Simulation summary

1. rhombohedral Co3TeO6 (tricobalt tellurate) (space group R3, #146): r2SCAN meta-GGA (remark: not the ground state; doubtful: it includes the strain energy of another functional's geometry) E_f -1.1 eV per atom
2. SnSi4CGe4 (space group R3m): DFT (PBE) E_f 0.3 eV per atom
3. tetragonal CuSnO2 (space group P4mm, #99): PBE+D3(BJ) E_f -0.8 eV per atom
4. cubic Ba2ZrPbO6 (space group Fm-3m, #225): revTPSS E_f -2.6 eV per atom
5. PbGe3 (space group R3m): revPBE (remark: doubtful: it includes the strain energy of another functional's geometry) E_f 0.2 eV per atom
6. hexagonal NbWSi (space group P-62m, #189): MS2 (remark: doubtful: it includes the strain energy of another functional's geometry) E_f -0.4 eV per atom
7. Ca2ZrSnO6 (space group Amm2): MACE-MPA-0 (machine-learned potential) E_f -2.8 eV per atom
8. trigonal NbMoSSe3 (space group P3m1, #156): DFT-LDA (remark: doubtful: it includes the strain energy of another functional's geometry) E_f -0.9 eV per atom
9. PtNi3GeSi3 (space group Pm): DFT (PBEsol) E_f -0.6 eV per atom
10. orthorhombic Ta6NbC7 (space group Immm, #71): r2SCAN+rVV10 E_f -0.7 eV per atom
11. Zr2Nb3N5 (space group R-3m): PET-MAD-S 1.6 (machine-learned potential) E_f -1.5 eV per atom
12. orthorhombic Li2GeO3 (lithium metagermanate) (space group Cmc2_1, #36): PBE+D3(BJ) E_f -2.0 eV per atom
13. orthorhombic CrNbO4 (chromium niobate) (space group Cmcm, #63): DFT (PBE) (remark: not the ground state; doubtful: it includes the strain energy of another functional's geometry) E_f -2.3 eV per atom
14. monoclinic Bi5Sb3Se12 (space group Pm, #6): PBE+D3(BJ) E_f -0.3 eV per atom
15. tetragonal Cu2HgTiS4 (space group I-42m, #121): SevenNet-l3i5 (machine-learned potential) E_f -0.6 eV per atom
16. orthorhombic KLaHf2O6 (space group Pmm2, #25): DFT (PBE) (remark: doubtful: it includes the strain energy of another functional's geometry) E_f -3.3 eV per atom
17. cubic ZrAs (zirconium monoarsenide) (space group F-43m, #216): WC E_f -0.4 eV per atom
18. Cd5SSe2Te2 (space group Imm2): DFT (PBEsol) E_f -0.4 eV per atom
19. Ge2Si5 (space group R3m): DFT (PBEsol) E_f 0.0 eV per atom
20. orthorhombic Mn2NiHgAl4 (space group Pmmm, #47): WC (remark: doubtful: it includes the strain energy of another functional's geometry) E_f -0.2 eV per atom
21. monoclinic PdVGeSi (space group Pm, #6): RPBE (remark: doubtful: it includes the strain energy of another functional's geometry) E_f -0.3 eV per atom
22. monoclinic Zr2Ti2Ge3Si5 (space group C2, #5): PET-OMat-S (machine-learned potential) E_f -0.5 eV per atom
23. cubic SiGe7 (space group P-43m, #215): r2SCAN meta-GGA E_f 0.0 eV per atom
24. Pb2ZrRuO6 (space group P4/mmm): DFT (PBE) (remark: doubtful: it includes the strain energy of another functional's geometry) E_f -1.6 eV per atom